When gaseous PhNHMe (name: N-methylaniline) is calculated with ωB97M-V//ωB97X-D3(BJ), the change in the cation's energy on relaxing from the neutral's geometry is -0.28 eV.
When gaseous RhO(OH) (name: hydroxooxorhodium) is calculated with ωB97M-V//ωB97X-D3(BJ), the change in the cation's energy on relaxing from the neutral's geometry is -0.14 eV and the change in the anion's energy on relaxing from the neutral's geometry is -0.37 eV.
When gaseous Si(iBu)Cl2 (name: dichloro(isobutyl)silicon) is calculated with ωB97M-V//ωB97X-D3(BJ), the change in the cation's energy on relaxing from the neutral's geometry is -1.23 eV and the change in the anion's energy on relaxing from the neutral's geometry is -0.92 eV.
We ran ωB97M-V//ωB97X-D3(BJ) on gaseous HfCl4(NMe3) (name: tetrachloro(trimethylamine)hafnium) and found that its change in the cation's energy on relaxing from the neutral's geometry (the cation is in loosely held pieces) is -2.11 eV and its change in the anion's energy on relaxing from the neutral's geometry is -0.38 eV.
We ran ωB97M-V//ωB97X-D3(BJ) on gaseous SeHBr (name: bromohydridoselenium) and found that its change in the cation's energy on relaxing from the neutral's geometry is -0.08 eV and its change in the anion's energy on relaxing from the neutral's geometry is -1.21 eV.
When gaseous Ti(SMe)4 (name: tetrakis(methanethiolato)titanium) is calculated with ωB97M-V//ωB97X-D3(BJ), the change in the cation's energy on relaxing from the neutral's geometry (the cation is rearranged) is -0.64 eV and the change in the anion's energy on relaxing from the neutral's geometry is -0.55 eV.
When gaseous GeHF3 (name: trifluorogermane) is calculated with ωB97M-V//ωB97X-D3(BJ), the change in the cation's energy on relaxing from the neutral's geometry is -0.88 eV.
When gaseous SiH2(iBu) (name: dihydrido(isobutyl)silicon) is calculated with ωB97M-V//ωB97X-D3(BJ), the change in the cation's energy on relaxing from the neutral's geometry is -1.15 eV and the change in the anion's energy on relaxing from the neutral's geometry is -0.57 eV.
When gaseous CoOBr (name: bromooxocobalt) is calculated with ωB97M-V//ωB97X-D3(BJ) (remark: spin-contaminated), the change in the cation's energy on relaxing from the neutral's geometry (the cation is rearranged) is -0.75 eV.
We ran ωB97M-V//ωB97X-D3(BJ) on gaseous ScCl2(NHMe) (name: dichloro(methylamido)scandium) and found that its change in the cation's energy on relaxing from the neutral's geometry is -0.68 eV and its change in the anion's energy on relaxing from the neutral's geometry is -0.23 eV.
We ran ωB97M-V//ωB97X-D3(BJ) on gaseous SiMe3(SMe) (name: (methanethiolato)trimethylsilane) and found that its change in the cation's energy on relaxing from the neutral's geometry is -0.29 eV.
When gaseous AsHMe (name: hydrido(methyl)arsenic) is calculated with ωB97M-V//ωB97X-D3(BJ), the change in the cation's energy on relaxing from the neutral's geometry is -0.06 eV and the change in the anion's energy on relaxing from the neutral's geometry is -0.04 eV.
We ran ωB97M-V//ωB97X-D3(BJ) on gaseous ClO3F (name: fluorotrioxochlorine) and found that its change in the cation's energy on relaxing from the neutral's geometry is -0.21 eV.
When gaseous SiOF(OH) (name: fluoro(hydroxo)oxosilicon) is calculated with ωB97M-V//ωB97X-D3(BJ), the change in the cation's energy on relaxing from the neutral's geometry is -0.60 eV and the change in the anion's energy on relaxing from the neutral's geometry is -0.78 eV.
When gaseous AlH(SH) (name: hydrido(sulfanyl)aluminium) is calculated with ωB97M-V//ωB97X-D3(BJ), the change in the cation's energy on relaxing from the neutral's geometry is -0.84 eV and the change in the anion's energy on relaxing from the neutral's geometry is -0.40 eV.
We ran ωB97M-V//ωB97X-D3(BJ) on gaseous BFBr2 (name: dibromofluoroborane) and found that its change in the cation's energy on relaxing from the neutral's geometry is -0.35 eV.